According to r2SCAN ΔSCF on r2SCAN+rVV10 geometries, a surface Pt atom (bonded to 9 Pt, and to Cl of the adsorbate; level with the adsorbate-free surface's top heavy atom; one of 3 alike) beside reacted SiMe3Cl (split into C3H9Si (on Pt) and Cl (on Pt)) on bare (111)-oriented platinum surface (coverage 0.94 × 10¹⁴ cm⁻²) (remark: its lab check passed, but had no case like this; other products may be lower) has a BE(Pt 4f7/2) relative to the Fermi edge with single-line experimental calibration of 70.97 eV, a Pt 4f7/2 binding energy shift relative to the substrate peak of -0.09 eV, an initial-state component of the Pt 4f7/2 binding energy shift with respect to the substrate line of -0.22 eV and a core-hole screening contribution to the Pt 4f7/2 BE shift relative to the substrate signal of 0.13 eV.